A free-standing 3.96 nm thick (0001) film of Co (space group P6$_3$/mmc, hexagonal) (20-layer slab) was studied in RPBE on rescaled PBEsol geometries (remark: not checked against measurements), where its excess energy over the bulk crystal (0 K) equals 0.064 eV/atom and its excess energy per nominal surface area (0 K) equals 1.87 J/m².
A free-standing 0.56 nm diameter [110] nanowire of OsSi (space group Pm$\bar{3}$m, cubic) (8-atom Os$_4$Si$_4$ repeat unit) was studied in RPBE on rescaled r2SCAN geometries (remark: not checked against measurements), where its excess energy over the bulk crystal (0 K) equals 1.301 eV/atom and its excess energy per nominal surface area (0 K) equals 2.24 J/m².
A free-standing 4.96 nm thick (010) film of TiSi$_2$ (space group Cmcm, orthorhombic) (36 atomic layers thick, Si surface and Ti subsurface layers on each side, 1.99 Å apart before relaxation) was studied in PBEsol on rescaled r2SCAN geometries (remark: not checked against measurements), where its excess energy over the bulk crystal (0 K, surplus atoms referred to diamond Si) equals 0.061 eV/atom and its excess energy per nominal surface area (0 K, surplus atoms referred to diamond Si) equals 1.72 J/m².
Within RPBE on rescaled r2SCAN geometries, a free-standing 1.34 nm thick (0001) film of Re (space group P6$_3$/mmc, hexagonal) (6-layer slab) (remark: not checked against measurements) is found to have an excess energy over the bulk crystal (0 K) of 0.336 eV/atom and an excess energy per nominal surface area (0 K) of 2.41 J/m².
A free-standing 0.8 nm diameter [110] nanowire of HfN (space group Fm$\bar{3}$m, cubic) (14-atom Hf$_7$N$_7$ repeat unit) was studied in RPBE on rescaled r2SCAN geometries (remark: not checked against measurements), where its excess energy over the bulk crystal (0 K) equals 0.779 eV/atom and its excess energy per nominal surface area (0 K) equals 2.14 J/m².
A free-standing 1.88 nm thick (101) film of Al$_3$Hf (space group I4/mmm, tetragonal) (D0_22, 21-layer slab, both surfaces Al-terminated, cleavage plane 0.90 Å above the next Al plane) was studied in PBEsol on rescaled r2SCAN geometries (remark: not checked against measurements; partly reconstructed from the ideal cut), where its excess energy over the bulk crystal (0 K, surplus atoms referred to Al metal) equals 0.180 eV/atom and its excess energy per nominal surface area (0 K, surplus atoms referred to Al metal) equals 1.60 J/m².
A free-standing 0.99 nm diameter [110] nanowire of OsAl (space group Pm$\bar{3}$m, cubic) (24-atom Al$_{12}$Os$_{12}$ repeat unit) was studied in r2SCAN (remark: not checked against measurements; partly reconstructed from the ideal cut), where its excess energy over the bulk crystal (0 K) equals 0.932 eV/atom and its excess energy per nominal surface area (0 K) equals 2.73 J/m².
A free-standing 0.72 nm thick (100) film of NiAl (space group Pm$\bar{3}$m, cubic) (atomic layers: 5, termination: Al on both faces) was studied in r2SCAN (remark: not checked against measurements; magnetic here, unlike the bulk, perhaps spuriously), where its excess energy over the bulk crystal (0 K, surplus atoms referred to Al metal) equals 0.307 eV/atom.
A free-standing 0.45 nm diameter [0001] nanowire of Al$_3$Ir (space group P6$_3$/mmc, hexagonal) (8-atom Al$_6$Ir$_2$ repeat unit) was studied in r2SCAN (remark: not checked against measurements; partly reconstructed from the ideal cut; magnetic here, unlike the bulk, perhaps spuriously), where its excess energy over the bulk crystal (0 K) equals 1.609 eV/atom and its excess energy per nominal surface area (0 K) equals 1.89 J/m².
Within r2SCAN, a free-standing 0.44 nm diameter [10-10] nanowire of Pd$_2$Al$_3$ (space group P$\bar{3}$m1, trigonal) (7-atom Al$_4$Pd$_3$ repeat unit) (remark: not checked against measurements; partly reconstructed from the ideal cut; magnetic here, unlike the bulk, perhaps spuriously) is found to have an excess energy over the bulk crystal (0 K, surplus atoms referred to Pd metal) of 1.417 eV/atom and an excess energy per nominal surface area (0 K, surplus atoms referred to Pd metal) of 1.57 J/m².
A free-standing 1.71 nm diameter [100] nanowire of NbP (space group I4$_1$md, tetragonal) (48-atom Nb$_{24}$P$_{24}$ repeat unit) was studied in PBEsol on rescaled r2SCAN geometries (remark: not checked against measurements), where its excess energy over the bulk crystal (0 K) equals 0.569 eV/atom and its excess energy per nominal surface area (0 K) equals 2.47 J/m².
A free-standing 1.01 nm diameter [100] nanowire of TaC (space group Fm$\bar{3}$m, cubic) (32-atom Ta$_{16}$C$_{16}$ repeat unit) was studied in RPBE on rescaled r2SCAN geometries (remark: not checked against measurements), where its excess energy over the bulk crystal (0 K) equals 0.497 eV/atom and its excess energy per nominal surface area (0 K) equals 1.78 J/m².